Calculations on MgMo3B8 (Fmmm) with r2SCAN meta-GGA yield an E_form of -0.33 eV atom⁻¹.
With r2SCAN meta-GGA, we obtain for NiIrGa2 (Fm-3m) an E_form of -0.36 eV atom⁻¹.
With HSE06 hybrid DFT, we obtain for Li2InBS4 (Pc) an E_form of -0.96 eV atom⁻¹.
With r²SCAN+D4, we obtain for CrTe3 (P-1) an E_form of -0.27 eV atom⁻¹.
With r²SCAN+rVV10, we obtain for Ba7SiO4(BO3)3Br (P63mc) an E_form of -3.09 eV atom⁻¹.
With revTPSS, we obtain for W2C (P4/nmm) an E_form of 0.02 eV atom⁻¹. In experiments on W2C (P-3m1), the formation enthalpy is -26.4 kJ/mol, or -0.0912 eV/atom (298 K).
With r2SCAN meta-GGA, we obtain for Au2Hf3Zr4N6 (R-3m) an E_form of -1.62 eV atom⁻¹.
With HSE06 hybrid DFT, we obtain for normal spinel Mg2SnO4 an E_form of -2.30 eV atom⁻¹.